Simulation summary

1. oxygen vacancy (V_O) in low-density amorphous InGaZnO4 (ρ = 5.24 g/cm³), 168-atom supercell, sample 7: HISS (remark: a learned potential made the glass; not checked against measurements) energy of the conduction band minimum relative to the (+2/0) transition level, between each charge state's most favourable site 0.34 eV